First-principles data

When Ge2HfN4 (R3m) is calculated with GGA-PBEsol, the ΔEf is -0.48 eV per atom.

We ran r²SCAN on TaIr (P4/mmm, No. 123) and found that its lowest zone-center optical phonon frequency (negative if imaginary) is 124.6 cm⁻¹.

We ran r²SCAN on In2AlBSb4 (Amm2) and found that its density is 5.381 g/cm3, its mean nearest-neighbor separation is 2.539 Å, its cell parameter a is 4.314 Å, its b-axis lattice constant is 8.649 Å, its length of lattice vector c is 12.48 Å and its Sb-site bond distance averaged over the first neighbor shell is 2.558 Å.

We ran r²SCAN+D3(BJ)-ATM on LiTa2NbO8 (Cm, No. 8) (remark: doubtful: it includes the strain energy of another functional's geometry) and found that its ΔEf is -2.90 eV per atom.

When CaScAg2Pb2 (P-3m1) (on the lattice of CaScCu2Pb2) is calculated with DFT-LDA, the D(E) averaged from about 0.2 eV below to about 0.2 eV above EF is 0.486 states/eV per atom.

When MgNi3S4 (P-43m, No. 215) is calculated with PET-OMat-S (machine-learned potential) (remark: without LO-TO splitting), the highest Γ-point phonon frequency is 443 cm⁻¹.

When zinc-blende cadmium selenide (F-43m, No. 216) (-1.5% [111] uniaxial strain) is calculated with PBEsol on HSE06 bands+SOC, the electron mobility averaged over all directions at 300 K is 772.8 cm² V⁻¹ s⁻¹, the μn (∥ stress, 300 K) is 767.4 cm² V⁻¹ s⁻¹, the average μe perpendicular to the stress direction at T = 300 K is 775.5 cm² V⁻¹ s⁻¹, the μp at 300 K (isotropic average) is 56.70 cm² V⁻¹ s⁻¹, the hole mobility along the stress direction at 300 K is 91.90 cm² V⁻¹ s⁻¹ and the mean hole mobility transverse to the applied stress at 300 K is 39.10 cm² V⁻¹ s⁻¹. Measurements on unstrained CdSe (zincblende, F-43m) find a hole mobility of 10 cm²/(V s) (intrinsic). Measurements on unstrained CdSe (β, F-43m) find an electron mobility of 500 cm²/(V s) (single crystal, 300 K, largest measured, nearly pure).

We ran r²SCAN on TaNbAsP (Pc, No. 7) (biaxial ε∥ = +1%, (010) plane) (remark: without LO-TO splitting) and found that its highest Γ-point phonon frequency is 366 cm⁻¹.

We ran HSE on CaSc2ZrO6 (R3, No. 146) (under 5 GPa) and found that its theoretical direct band gap is 6.229 eV.

When Nb2Cr3Mo (R-3m, No. 166) (biaxial ε∥ = -1%, (0001) plane) is calculated with PET-OMat-S (machine-learned potential), the ΔE vs. the undeformed cell is 2.404 meV per atom and the avg. in-plane stress (+ = tension) is -2.585 GPa.

We ran PET-OMat-S (machine-learned potential) on Zr2N2Se (P-3m1) and found that its cell volume per atom is 15.5 Å³/atom.

When Zr2CB (Pmma, No. 51) is calculated with SevenNet-0 (machine-learned potential), the cell volume per atom is 13.9 Å³/atom.

When xenon difluoride (I4/mmm, No. 139) is calculated with SevenNet-0+D3(BJ) (machine-learned potential) (remark: without LO-TO splitting), the highest Γ-point phonon frequency is 500 cm⁻¹.

We ran HSE on GaAl3N3As (Amm2, No. 38) and found that its theoretical band-gap energy is 0.00 eV.

We ran r²SCAN on BaPtS (P63/mmc, No. 194) and found that its density is 8.513 g/cm3, its mean nearest-neighbor separation is 2.772 Å, its cell parameter a is 4.324 Å, its length of lattice vector c is 8.782 Å and its average distance from the S site to its 3 nearest neighbors is 2.496 Å.

When CaIn2SnO6 (R3, No. 146) (under 3 GPa) is calculated with r²SCAN, the lowest zone-center optical phonon frequency (negative if imaginary) is 138.0 cm⁻¹.